Computed values

[SOGGA] TaW3Nb2 (space group Cmm2): volume = 16.4 Å³ per atom
[GFN1-xTB (tight binding)] In4As2PSb (space group I-4), +2% biaxial strain in the (001) plane, other dimensions held: minimum optical phonon frequency ω_min at the Γ point (imaginary modes negative) = 25.20 cm⁻¹
[PBEsol] C40 TiSi2 (space group P6222) (remark: without LO-TO splitting): highest Γ-point phonon frequency = 393 cm⁻¹
[HSE06] CaCu₄P₂ (space group R3̄m), (0001) in-plane biaxial strain of -0.5% (remark: without LO-TO splitting): highest Γ-point phonon frequency = 284 cm⁻¹
[r2SCAN+SOC] Nb₂Pt (space group I4/mcm): ΔH_f = -0.46 eV/atom
[PBEsol] SrGaAlS4 (space group P4/nbm): K_0 = 39 GPa
[PBEsol] LaZn₂AlGe (space group Imm2): volume = 19.1 Å³ per atom
[r2SCAN+D3(BJ)-ATM] MgYCuAs₂ (space group Cm): volume = 20.3 Å³ per atom
[PET-MAD-S 1.6 (machine-learned potential)] Na2BaP2 (space group I4/mmm): Hill shear modulus = 32.01 GPa, modulus of elasticity (Hill average) = 74.88 GPa, elastic stiffness coefficient c11 = 90.62 GPa, elastic stiffness coefficient c12 = 16.63 GPa, elastic stiffness coefficient c13 = 13.66 GPa, elastic stiffness coefficient c33 = 73.09 GPa
[PET-OMat-S (machine-learned potential)] Ag4IClBr2 (space group I-4): K_0 = 28 GPa
[LDA] Sr₄GeSe₅ (space group I4): harmonic mean of the directional hole effective masses = 0.824 mₑ
[r2SCAN] Cs2Be2Br3Cl3 (space group P1): computed bandgap = 5.81 eV